PBEsol+D3 predicts that SrAsH in P2<sub>1</sub>/m has a formation enthalpy of -0.88 eV/atom.